Simulation summary

Q: What does HSE06 give for Cs(H2S)(SeH) (Cm)?
A: The average volume per atom is 27 Å^3/atom.

Task: estimate the RPBE result for tetragonal NdThCN (No. 129) (slab: large) (remark: −0.95 eV on another face).
Answer: DFT-RPBE adsorption energy E_ads of H -0.30 eV

Q: What does HSE06 give for LiBaAgTe2 (I-4m2)?
A: The calculated bandgap energy is 1.5 eV.

Task: estimate the r²SCAN result for InWO4F (C2/c).
Answer: average volume per atom 16 Å^3/atom

Task: estimate the r²SCAN result for monoclinic MoRe7Al4 (No. 8).
Answer: calculated bandgap energy 0.0 eV

Task: estimate the r2SCAN+U result for rhombohedral CdNiPd3O8 (No. 166).
Answer: modulus of elasticity in shear 55 GPa and Young's modulus 140 GPa

Task: estimate the r²SCAN result for a monoclinic V3O(0 1 0) slab (No. 12).
Answer: work function 4.0 eV

Q: What does r²SCAN give for a monoclinic SrLaScHfO6(1 0 0) slab (No. 7)?
A: The surface energy is 1.4 J/m².

Task: estimate the r2SCAN+rVV10 result for monoclinic K2ZnZrSe3S (No. 8).
Answer: ΔH_f -1.4 eV/atom

Q: What does r²SCAN give for rhombohedral Ti3Nb2Ru2 (No. 166)?
A: The net magnetic moment μ is 0.0 μB/atom.

Task: estimate the r²SCAN result for Ni10Zn8PbBi2 (I4/mmm).
Answer: net magnetic moment μ 0.0 μB/atom

Task: estimate the r²SCAN result for trigonal Ti4Pb2C3 (No. 164).
Answer: average volume per atom 15 Å^3/atom

Q: What does r²SCAN give for the (110) surface of Ta5W2C5 (I4/mmm)?
A: The surface energy is 2.1 J/m².

Task: estimate the HSE06 result for monoclinic Zn2PtO4 (No. 11).
Answer: calculated E_g (direct) 3.38 eV, calculated electronic band gap E_g with SOC included 3.34 eV, crystal density 8.27 g/cm³ and E_compound − E_competing phases 19 meV per atom

Q: What does r²SCAN give for alpha-SrAl2O4?
A: The self-trapped hole level depth is 2.50 eV and the STH binding energy is 1.03 eV.

Q: What does r2SCAN+rVV10 give for ZnSn2Se5 (P-1)?
A: The average volume per atom is 25 Å^3/atom.